DFT results

| crystal | symmetry | system | theory | enthalpy relative to the P4/ncc structure [meV/atom] |
|---|---|---|---|---|
| hexagonal WO3 | P6/mmm | at 8 GPa | DFT-PBEsol | 111.5 |